DFT results

formula & symmetry & case & method & remark & E_form [eV] \\
\hline
tetragonal Co8NiB2Si4 & #121 & V_B (q = 0) center, supercell size: 30 atoms, reference: pure elements & PBEsol & - & 2.14 \\
monoclinic AlSCl & #11 & V_Al (q = 0) center, supercell size: 48 atoms, reference: pure elements & r2SCAN+D3(BJ) & - & 6.09 \\
orthorhombic TiTaRu2 & #65 & V_Ta (q = 0) center (next to 8 Ru, 4 Ta and 2 Ti), supercell size: 24 atoms, reference: pure elements & r2SCAN-L & doubtful: it includes the strain energy of another functional's geometry & 0.89 \\
hexagonal VPdS2 & #187 & v_V (q = 0) center, supercell size: 36 atoms, reference: pure elements & vdW-DF2 & doubtful: it includes the strain energy of another functional's geometry & 3.31 \\
trigonal Ba2MgF6 & #164 & O_i (q = 0) center, supercell size: 27 atoms, reference: pure elements & r2SCAN+D3(BJ)-ATM & - & 3.43 \\
rhombohedral SrMgPdZn & #160 & V_Mg (q = 0) center, supercell size: 32 atoms, reference: pure elements & PET-OMAD-S (machine-learned potential) & - & 1.15 \\
monoclinic KLaGeSe4 & #4 & V_La (q = 0) center, supercell size: 28 atoms, reference: pure elements & vdW-DF-C09 & doubtful: it includes the strain energy of another functional's geometry & 7.72 \\
trigonal RbMgBiCl6 & #149 & H_i (q = 0) center, supercell size: 27 atoms, reference: pure elements & PBEsol & - & 1.81 \\